one-shot HSE06 on r2SCAN+rVV10 orbitals and geometries gives a freestanding Hf0.5Zr0.5O2 membrane with (001) faces and 12 cation layers, derived from the monoclinic P21/c polymorph (plane-by-plane Hf/Zr ordering, uncovered surfaces) (remark: not checked against measurements) a specific surface energy (mean of both faces) of 1.54 J m⁻², an energy measured from that of the bulk P21/c monoclinic structure of 213.8 meV per cation and an energy of the uncleaved crystal above the bulk monoclinic phase (space group P21/c) of 0.1 meV per cation.

PBEsol on r2SCAN+rVV10 geometries gives a free-standing (-111) film of 2 cation layers cut from monoclinic (P21/c) ZrO2 (bare) (remark: not checked against measurements) a specific surface energy (mean of both faces) of 1.06 J m⁻², an energy measured from that of the bulk P21/c monoclinic structure of 731.5 meV per cation and a magnitude of the vacuum-level step across the film of 0.00 eV.

one-shot HSE06 on r2SCAN+rVV10 orbitals and geometries gives a free-standing (011) film of 4 cation layers cut from polar orthorhombic (Pca21) HfO2 (polar axis c, with 1 × (OH⁻ added on the positive face and H⁺ added on the negative face) per 37 Å² cell) (remark: not checked against measurements) a specific surface energy (mean of both faces, relative to the crystal and free H2O at 0 K) of 1.02 J m⁻², an energy measured from the monoclinic (P21/c) bulk and a reservoir of free H2O at 0 K of 665.7 meV per cation, an energy of the uncleaved crystal above the bulk monoclinic phase (space group P21/c) of 71.9 meV per cation and a H2O uptake energy of the bare film, normalised to the number of charge pairs placed on its faces (negative if favourable) of -3.217 eV.